First-principles data

Crystal  System  Functional  Remark  Result
amorphous Si3N4 with 4.3 NH2 and 4.3 NH per nm²  reaction Ge2H6 → Ge2H5* + H* (with the H going to the surface's N, opening one of the surface's Si-N bonds), 1.16 nm² cell, gas at 10 Pa  transition-state theory on optB88-vdW//r²SCAN+rVV10  r2SCAN+rVV10 missed its lab check on sticking probabilities; its edge-sharing tetrahedra may be unusually reactive; one patch of a glass that a learned potential made; the slab has a lower form; with estimated vibrations  Arrhenius activation energy of the reaction from the adsorbed state (250 °C) 0.69 eV; log10 of the rate constant of the reaction from the adsorbed state in s⁻¹ (250 °C) 6.2; log10 of the reverse rate constant in s⁻¹ (250 °C) 9.3; log10 of the forward rate per site in s⁻¹, ignoring the reverse reaction (250 °C) -1.2
H-capped silicon (100)-(2×1) surface, one H on each atom of the dimers  reaction Si-H* + Hacac → Si-acac* + H2 (Hacac = acetylacetone (enol)), 10 Pa gas pressure, 1.18 nm² cell  transition-state theory on HSE06-D3(BJ)//r²SCAN+rVV10  r2SCAN+rVV10 missed its lab check on sticking probabilities; a higher saddle may lie on the way  Arrhenius activation energy of the reaction from the adsorbed state (250 °C) 1.28 eV; log10 of the rate constant of the reaction from the adsorbed state in s⁻¹ (250 °C) 0.0; log10 of the reverse rate constant in s⁻¹ (250 °C) -2.3; log10 of the reaction probability per collision (250 °C) -13.9